2D NbOCl2 (monolayer, NbOI2 prototype), at -1% biaxial strain, uniform polarization reversal at fixed lattice, at the transition state by r2SCAN+rVV10 (remark: not checked against measurements) -> shortest niobium–oxygen distance for 6-coordinate niobium 1.85 angstrom, maximum Nb-O distance for Nb with 6 neighbors 1.98 angstrom, shortest niobium–chlorine distance for 6-coordinate niobium 2.44 angstrom, maximum Nb-Cl distance for Nb with 6 neighbors 2.52 angstrom